DFT results

crystal; symmetry; system; theory; result; expt.
CaRuO3; Cmcm; In substituting for Ru, 1 in 6; r²SCAN; "cell parameter a 3.143 angstrom; unit-cell parameter b 9.833 angstrom; lattice constant c 7.325 angstrom; ⟨d⟩ from the doped site to its 6 NNs 2.136 angstrom; relative change in mean atomic volume 2.338 %"; -
Ta2Si; Pnma; Co substituting for Ta (10-fold site), 1 in 16; r²SCAN; "cell parameter a 6.720 angstrom; unit-cell parameter b 3.474 angstrom; lattice constant c 8.195 angstrom; ⟨d⟩ from the doped site to its 10 NNs 2.733 angstrom; relative change in mean atomic volume -1.753 %"; -
TlGaF6 (thallium gallium fluoride); #148; -; r²SCAN; "cell parameter a 5.109 angstrom; lattice constant c 14.14 angstrom"; -
Sr3Ta4O12 (strontium tantalum oxide); #204; -; r²SCAN; cell parameter a 7.987 angstrom; -
thortveitite (Sc2Si2O7); #12; Pd atom occupying a Sc lattice site (Pd(Sc)), substitution level 1/8; HSE06; "cell parameter a 6.512 angstrom; unit-cell parameter b 8.492 angstrom; lattice constant c 4.688 angstrom; ⟨d⟩ from the doped site to its 6 NNs 2.127 angstrom; relative change in mean atomic volume -0.120 %"; -
Ta4SiSe8; F-43m; -; r²SCAN; "cell parameter a 10.40 angstrom; D_calc 8.169 g/cc; mean nearest-neighbour distance 2.471 angstrom; shortest interatomic contact 2.390 angstrom"; -
PbO2 (lead oxide); #62; S atom occupying an O lattice site (S(O)) (4-fold site), with 12.5% sulfur; r²SCAN; "cell parameter a 9.697 angstrom; unit-cell parameter b 3.495 angstrom; lattice constant c 5.665 angstrom; ⟨d⟩ from the doped site to its 4 NNs 2.743 angstrom; relative change in mean atomic volume 18.66 %"; -
Sc7NiBr12 (scandium nickel bromide); #148; -; r²SCAN; "cell parameter a 13.93 angstrom; lattice constant c 9.518 angstrom"; -
Th2S2SeH2; -; Bi atom occupying a Se lattice site (Bi(Se)) in a sheet, substitution level 1/4; r²SCAN; "cell parameter a 4.043 angstrom; out-of-plane distance between the outermost atoms 7.554 angstrom; ⟨d⟩ from the doped site to its 12 NNs 3.168 angstrom; areal strain based on area per atom 0.492 %"; -
D022 VNi3; #139; -; r²SCAN; "cell parameter a 3.492 angstrom; lattice constant c 7.138 angstrom; D_calc 8.662 g/cc; mean nearest-neighbour distance 2.469 angstrom; average distance between Ni and its 12 nearest neighbours 2.487 angstrom"; a = 3.542, c = 7.173 Å (D022)
karrooite (MgTi2O5); -; As atom occupying a Mg lattice site (As(Mg)), substitution level 1/6; r²SCAN; "cell parameter a 3.743 angstrom; unit-cell parameter b 9.774 angstrom; lattice constant c 10.07 angstrom; ⟨d⟩ from the doped site to its 6 NNs 2.180 angstrom; relative change in mean atomic volume 1.380 %"; -
Ca2Ni2OF11; #1; near pair; r²SCAN; "cell parameter a 7.442 angstrom; unit-cell parameter b 7.456 angstrom; lattice constant c 7.464 angstrom; minimum O–O separation 2.491 angstrom"; -